Computed values

[DFT (PBEsol)] trigonal NiAgAu2In2 (P3m1, trigonal): lowest q = 0 optical phonon frequency ν_opt (minus sign if imaginary) = 36.56 cm^-1
[DFT (r2SCAN)] trigonal ZnGe3C2 (P3m1, trigonal): E_form = 0.76 eV/atom
[rev-vdW-DF2] trigonal PbSiP2 (P3m1, trigonal), ε_biax = -1.5% in the (0001) plane: atomic volume = 25.5 Å³/atom
[HISS] monoclinic C7H8N4Te (P2_1, monoclinic), ε_biax = -1% in the (010) plane: calculated direct gap E_g,dir = 2.673 eV
[r²SCAN+rVV10] cubic NaPb4Ta3O12 (Im-3m, cubic): electron effective mass = 0.28 m0
[hybrid DFT (HSE06)] YGaB2O6 (R-3): E_form = -2.78 eV/atom
[hybrid DFT (HSE06)] tetragonal La2PdCu (P4/mmm, tetragonal) (remark: doubtful: it includes the strain energy of another functional's geometry): E_form = -0.52 eV/atom
[r²SCAN+D3(BJ)] HfZrTaS6 (P3m1), at 1 GPa: average DOS within approximately ±0.2 eV of the Fermi level = 0.283 states/eV per atom